Computed values

The (10-11) surface of hexagonal MgIr2 (space group P63/mmc, hexagonal) was studied in DFT (r2SCAN), where its surface energy γ equals 1.9 J/m2.